fluorite-type Sn2Pt / r²SCAN-L (remark: doubtful: it includes the strain energy of another functional's geometry) / formation enthalpy: -0.39 eV/atom
CaK2Br4 [C2/m, #12] / r²SCAN+D3(BJ)-ATM / formation enthalpy: -2.30 eV/atom